Simulation summary

BaVRuO6 (P312), (11-20) surface, 7.7 Å film; PBEsol (remark: not the ground state); electron affinity: 4.96 eV
Al2GaIn4As7 (Cm), V_As^{0} (site 4 of 7), 42-site supercell, all Δμ = 0 relative to the elemental phases; HSE06 (remark: doubtful: it includes the strain energy of another functional's geometry); formation energy: 3.26 eV
Bi5SbS3Te6 (Cm), atomically thin sheet, 2-layer; LDA; computed band gap: 0.25 eV
stannite Cu2CdSiTe4 (I-42m), Sn substituting for Cu, 1 in 8; r2SCAN; lattice constant a: 6.240 Å; lattice constant c: 12.07 Å; mean distance from the doped site to its 4 nearest neighbours: 3.021 Å; change in volume per atom: 4.823 %
Ni2Ca5Sr3S12 (R32); PBEsol; formation energy: -1.55 eV per atom
WSeTe (Pmmn), neutral Te vacancy, 24-atom cell, from the pure elements; HSE06 (remark: doubtful: it includes the strain energy of another functional's geometry); formation energy: 2.95 eV
TlBr(11-20) slab (P6_3/mmc), 11.2 Å slab; HSE06; computed band gap: 2.99 eV [observed: bulk TlBr (CsCl type, Pm-3m): band gap 2.68 eV (indirect)]
Mo2Ta3 (R-3m), V_Mo^{0}, 35 atoms/cell; r2SCAN-L; density of states within about 0.4 eV of the Fermi level: 0.778 states/eV per atom
PdNi3 (C2/m); PBEsol; volume: 11.6 Å³ per atom
Ga2SeS (P-3m1), atomically thin sheet, 1-layer-thick film; HSE06@PBE; computed smallest direct gap: 3.281 eV
Cr2Ti6C3N5 (P1), V_C^{0} (site 2 of 3), 32-site supercell, all Δμ = 0 relative to the elemental phases; r2SCAN+rVV10 (remark: doubtful: it includes the strain energy of another functional's geometry); formation energy: 1.29 eV
Ga3Ba2Si (P-6m2); PBEsol; lowest optical phonon at the zone centre (negative if imaginary): -39.74 cm⁻¹
YScPd2 (Fm-3m), neutral Sc vacancy, 32-atom cell; HSE06; density of states within about 0.4 eV of the Fermi level: 0.504 states/eV per atom
TaTi2Si6 (C222), vanadium on the Ta site, substituted fraction x = 1/4; HSE06; density of states within about 0.4 eV of the Fermi level: 0.248 states/eV per atom
Sr2B2S5 (P1), Ba substituting for Sr (8-fold site), 1 in 8; HSE06; lattice constant a: 5.724 Å; lattice constant b: 6.119 Å; lattice constant c: 8.070 Å; mean distance from the doped site to its 8 nearest neighbours: 3.171 Å; change in volume per atom: 1.441 %
SnSc2MgN4 (Pmm2), Hf_Sc (site 1 of 2), substituted fraction x = 1/8; HSE06; computed widest gap near the Fermi level: 1.418 eV; computed gap between filled and empty levels: 0.000 eV